* alpha-cesium chloride, (111) biaxial strain, ε = -0.75%: GGA-PBEsol lattice parameter a 4.060 angstrom, density 4.178 g/cc, mean nearest-neighbour (NN) spacing 3.505 angstrom, minimum distance from Cs to its nearest neighbors 3.505 angstrom, longest Cs–neighbour distance in the first coordination sphere 3.549 angstrom, lattice strain perpendicular to the (111) planes 0.652 %; vs experiment: unstrained CsCl (CsCl type, Pm-3m): a = 4.11 Å; unstrained CsCl (Pm-3m): density = 4 g/cm³